According to rev-vdW-DF2, NH2-covered Ru(10-15) (periodic surface cell of 1.35 square nanometres) has a work function at an adsorbate density of 13.3 nm⁻² of 2.76 eV, a q_Bader per adsorbate (average, 13.3 nm⁻²) of -0.37 e, a work function at an adsorbate density of 14.8 nm⁻² of 2.71 eV and a q_Bader per adsorbate (average, 14.8 nm⁻²) of -0.35 e.
At the r2SCAN level, a free-standing wire, 0.62 nm across and running along [110], of CoSi2 (cobalt disilicide) (Fm-3m, no. 225) (Co3Si6 per period, 9 atoms in total) (remark: this method missed its lab check on elements' work functions; magnetic here, unlike the bulk, perhaps spuriously) shows a workfunction ϕ of 4.62 eV.
According to rev-vdW-DF2, an adlayer of atomic Zn on W(110) (1.14 nm² cell) (remark: lies above a mixture of thinner and denser layers in rev-vdW-DF2) has a work function at an adsorbate density of 2.6 nm⁻² of 4.61 eV, a q_Bader per adsorbate (average, 2.6 nm⁻²) of -0.06 e, a work function at an adsorbate density of 5.3 nm⁻² of 4.50 eV, a q_Bader per adsorbate (average, 5.3 nm⁻²) of -0.07 e, a work function at an adsorbate density of 7.9 nm⁻² of 4.43 eV and a q_Bader per adsorbate (average, 7.9 nm⁻²) of -0.07 e.
According to rev-vdW-DF2, N(CH3)2(ads) on RhAl(110), mixed Al–Rh termination (periodic surface cell of 1.01 square nanometres) (remark: the surface itself rearranges; a forced packing, past saturation) has a work function at an adsorbate density of 6.9 nm⁻² of 3.68 eV and a q_Bader per adsorbate (average, 6.9 nm⁻²) of -0.72 e.